Computed values

amorphous In-Ga-Zn oxide (In:Ga:Zn = 2:3:1), O atom (neighbours Zn at 1.97 Å (which has 5 O), Ga at 1.98 Å (5 O), In at 2.24 Å (5 O), In at 2.41 Å (5 O)), defect-free, quenched sample 4, 1 eV broadening, energy scale calibrated to ZnO's measured peak | r2SCAN with a full core hole (remark: such values missed their lab check; a learned potential made the glass) | onset of the O K-edge absorption (where the cross-section reaches 0.25 Mb) 531.60 eV | centroid of the O K-edge absorption (over 528 to 548 eV) 538.47 eV | peak energy of the O K-edge absorption (1st of 4 peaks) 533.2 eV | peak energy of the O K-edge absorption (2nd of 4 peaks) 537.0 eV | peak energy of the O K-edge absorption (3rd of 4 peaks) 538.8 eV | peak energy of the O K-edge absorption (4th of 4 peaks) 544.7 eV
amorphous indium-gallium oxide (1:2 In:Ga), O atom (neighbours Ga at 1.86 Å (which has 4 O), Ga at 1.89 Å (5 O), In at 2.10 Å (5 O); 2.72 Å from the defect) at an O vacancy (charge 0; the missing O was bonded to 2 Ga; nearest metals Ga at 1.6 Å, Ga at 1.7 Å, Ga at 2.6 Å, In at 3.3 Å and In at 3.5 Å), broadening of 1 eV, energy axis shifted so the ZnO peak matches experiment | r2SCAN with half a core hole (remark: such values missed their lab check; a learned potential made the glass) | onset of the O K-edge absorption (where the cross-section reaches 0.25 Mb) 532.46 eV | centroid of the O K-edge absorption (over 528 to 548 eV) 539.22 eV | peak energy of the O K-edge absorption (1st of 2 peaks) 534.9 eV | peak energy of the O K-edge absorption (2nd of 2 peaks) 546.2 eV
a-InGaZnO₄ at a low density of 4.75 g/cm³, O atom (neighbours Zn at 1.83 Å (which has 3 O), In at 2.15 Å (6 O), In at 2.20 Å (6 O)), defect-free quenched configuration #8, spectral broadening 1 eV, measured ZnO peak used as the energy calibration standard | r2SCAN with a full core hole (remark: such values missed their lab check; a learned potential made the glass) | onset of the O K-edge absorption (where the cross-section reaches 0.25 Mb) 530.51 eV | centroid of the O K-edge absorption (over 528 to 548 eV) 538.25 eV | peak energy of the O K-edge absorption (1st of 4 peaks) 532.6 eV | peak energy of the O K-edge absorption (2nd of 4 peaks) 537.5 eV | peak energy of the O K-edge absorption (3rd of 4 peaks) 540.9 eV | peak energy of the O K-edge absorption (4th of 4 peaks) 546.8 eV
amorphous indium-gallium oxide (1:5 In:Ga), O atom (neighbours Ga at 1.85 Å (which has 4 O), Ga at 1.91 Å (5 O), Ga at 1.97 Å (4 O)), defect-free quenched configuration #2, spectral broadening 1 eV, measured ZnO peak used as the energy calibration standard | LAK with a full core hole on r2SCAN geometries (remark: such values missed their lab check; a learned potential made the glass) | onset of the O K-edge absorption (where the cross-section reaches 0.25 Mb) 532.67 eV | centroid of the O K-edge absorption (over 528 to 548 eV) 538.58 eV | peak energy of the O K-edge absorption (the only peak) 534.7 eV
amorphous indium-zinc oxide (5:1 In:Zn), O atom (of a hydroxyl; neighbours Zn at 2.04 Å (which has 5 O), In at 2.23 Å (5 O), In at 2.36 Å (6 O); H at 0.992 Å; 0.99 Å from the defect) at interstitial H (charge +1; as a hydroxyl; nearest metals Zn at 2.4 Å, In at 2.6 Å, Zn at 2.7 Å, In at 2.7 Å and In at 2.8 Å), broadening of 1 eV, energy axis shifted so the ZnO peak matches experiment | LAK with a full core hole on r2SCAN geometries (remark: such values missed their lab check; a learned potential made the glass) | onset of the O K-edge absorption (where the cross-section reaches 0.25 Mb) 533.34 eV | centroid of the O K-edge absorption (over 528 to 548 eV) 539.39 eV | peak energy of the O K-edge absorption (the only peak) 538.7 eV
amorphous Ga-Zn oxide (Ga:Zn = 1:2), O atom (neighbours Ga at 1.80 Å (which has 4 O), Zn at 2.02 Å (4 O), Zn at 2.02 Å (5 O)), defect-free, quenched sample 2, 1 eV broadening, energy scale calibrated to ZnO's measured peak | r2SCAN with a full core hole (remark: such values missed their lab check; a learned potential made the glass) | onset of the O K-edge absorption (where the cross-section reaches 0.25 Mb) 532.05 eV | centroid of the O K-edge absorption (over 528 to 548 eV) 538.38 eV | peak energy of the O K-edge absorption (1st of 3 peaks) 534.2 eV | peak energy of the O K-edge absorption (2nd of 3 peaks) 537.2 eV | peak energy of the O K-edge absorption (3rd of 3 peaks) 544.7 eV